ScAlO3 [R-3], (11-20) surface, 10.0 Å film
functional: LDA
electron affinity χ: 3.02 eV

Rb$_{2}$ClBr [No. 123], (110) facet, film thickness 11.6 Å
functional: r²SCAN
remark: doubtful: it includes the strain energy of another functional's geometry
surface formation energy: 0.20 J m⁻²

Cu$_{4}$BiAs$_{3}$S$_{4}$ [No. 6]
functional: PBEsol
mean bond length at the As site for 2-fold coordination: 2.348 angstrom

cotunnite-type BaH$_{2}$
functional: r²SCAN
calculated bandgap: 3.29 eV